Simulation summary

Q: What does r2SCAN+SOC give for the (1 0 0) face of RuRh2Pt [I4/mmm, #139] (thickness t = 9.5 Å)?
A: The theoretical band gap is 0.0 eV.

Q: What does M06-HF give for RbSc5Se8 [C2/m]?
A: The theoretical band gap is 6.9 eV.

Task: estimate the HSE06 result for the (11-20) face of Sc4Cu2ZnAl [R-3m, #166] (thickness t = 9.3 Å).
Answer: theoretical band gap 0.0 eV

Q: What does r2SCAN give for a (0001) film of Mg6Ir2Rh (about 8 Å thick (on the ordered crystal's own axes), with In for the outermost Mg)?
A: The theoretical band gap is 0.0 eV.